DFT results

r²SCAN+rVV10 predicts that magnesium- and fluorine-doped TiO2 anatase (1 Mg in place of titanium and 2 F in place of oxygen in 16 formula units) (lowest in energy of the arrangements tried, cell shape and volume relaxed) (remark: this method missed its lab check; these methods wrongly put other TiO2 phases below rutile) has an energy relative to the rutile phase of 21.2 meV per formula unit.